First-principles data

According to r2SCAN, Sn3Ca5Sr2N2 [Cmmm] has an imaginary part of the interband dielectric function at 0.5 eV of 9.8, an imaginary part of the interband dielectric function at 0.75 eV of 3.5, an imaginary part of the interband dielectric function at 1 eV of 4.5, an imaginary part of the interband dielectric function at 1.25 eV of 8.4, an imaginary part of the interband dielectric function at 1.5 eV of 11 and an imaginary part of the interband dielectric function at 2 eV of 14. At the r²SCAN+rVV10 level, US2Br2 [C2/m] shows a me* at 9° from the (100) plane normal of 9.4 mₑ and an electron effective mass in a direction tilted 9 degrees from the c axis of 35 mₑ. According to r²SCAN+U+rVV10, FeSbO2Br [P2_1] has a number of electrons in occupied 2p states per O atom of 5.1, a mean energy of the filled oxygen 2p states measured from the valence band edge of -4.40 eV, a number of electrons in occupied 4p states per Br atom of 5.6 and a mean energy of the filled bromine 4p states measured from the valence band edge of -2.83 eV. At the r2SCAN level, Pt9WMg2 [P4/mmm] shows an average interband ε₂ between 800 and 2500 nm of 48. At the r2SCAN level, NbTi3Sb [P-1] shows an elastic stiffness constant C11 of 193 GPa, an elastic stiffness constant C12 of 84.1 GPa, an elastic stiffness constant C13 of 80.6 GPa, an elastic stiffness constant C22 of 221 GPa, an elastic stiffness constant C23 of 76.8 GPa and an elastic stiffness constant C33 of 227 GPa. At the r²SCAN+rVV10 level, C14H10N6S4Zn [P2_12_12] shows an energy above the convex hull of 227 meV per atom, a crystal binding energy relative to isolated atoms of 4.96 eV per atom and a crystallographic density Dx of 1.73 g/cm3. According to r²SCAN+rVV10 shifted to the HSE06 gap, CuCaCl3 [C2/c] has a RI (589 nm, ⊥ bc plane) of 1.79, a refractive index nb at 589 nm of 1.82 and a refractive index along the c axis at 589 nm of 1.84. According to r²SCAN+U, Li2MnP2O7 [P21/c] has a NN P–O separation of 1.51 Å, a NN Li–O separation of 1.92 Å and a NN Mn–O separation of 2.14 Å. At the r²SCAN+U level, Fe3TeO8 [P2] shows a fully spin-polarised energy range at the top of the valence band of 0.24 eV and a width of the fully spin-polarized energy window above the CBM of 1.64 eV. At the r2SCAN level, CoAsTe [Pmn21] shows a mean Bader effective charge QB of Co of 0.15 e, a mean Bader effective charge QB of As of -0.15 e and a mean Bader effective charge QB of Te of 0.00 e. According to r2SCAN, W5Nb4 [I4/mmm] has an electronic DOS at the Fermi energy of 0.52 per eV per atom. According to r2SCAN, AgLa5 [P4/mmm] has a B0 of 30 GPa.